Calculated properties

RPBE run on LiTiTa2N4 in P-3m1, (0001) surface, slab: large finished: Ead of H using RPBE = -0.64 eV
RPBE run on cobalt monoboride (CoB) in Cmcm, (111) surface, slab: large finished: Ead of H using RPBE = -0.20 eV
RPBE run on Mo14 Ni1 S31 Ti2 in P1, (001) surface finished: Ead of H using RPBE = -0.26 eV, *OH adsorption energy ΔE from RPBE = 0.59 eV, energy of adsorption of H minus that of OH using the Hammer–Hansen–Nørskov revised PBE (RPBE) functional = -0.85 eV
RPBE run on Nb3Se2 in I4/mmm, (001) surface finished: Ead of H using RPBE = 0.67 eV, Ead of Cl using RPBE = 0.18 eV, difference in energy of adsorption (H minus Cl) at the GGA-RPBE level = 0.49 eV
RPBE run on Mg4Rh4Pt3Ge6 in Pm-3n, (111) surface finished: Ead of H using RPBE = -0.31 eV, *OH adsorption energy ΔE from RPBE = -0.23 eV, energy of adsorption of H minus that of OH using the Hammer–Hansen–Nørskov revised PBE (RPBE) functional = -0.08 eV
RPBE run on Mg8IrAu7Sn8 in F-43m, (110) surface finished: Ead of H using RPBE = -0.45 eV, Ead of S using RPBE = -1.00 eV, difference in energy of adsorption (H minus S) at the GGA-RPBE level = 0.56 eV
RPBE run on Au7 In3 Pd8 in Cmmm, (100) surface finished: Ead of H using RPBE = 0.15 eV
RPBE run on As1 Ni3 Sb1 in Pnma, (011) surface, slab: large finished: Ead of H using RPBE = -0.04 eV, Ead of O using RPBE = 1.24 eV, difference in energy of adsorption (H minus O) at the GGA-RPBE level = -1.28 eV
RPBE run on Pd3 Rh1 Sn1 Te1 in Pmn2₁, (010) surface finished: Ead of H using RPBE = -0.04 eV
RPBE run on Ag1 Ir1 Te4 in P2/m, (100) surface (remark: relaxed again to a volume 11% larger than its try's) finished: Ead of H using RPBE = 0.01 eV
RPBE run on S1 Zn1 Zr1 in P4/nmm, (001) surface finished: Ead of H using RPBE = 0.74 eV
RPBE run on Ni5 Te2 Zn1 in I4/mmm, (001) surface finished: Ead of H using RPBE = 0.10 eV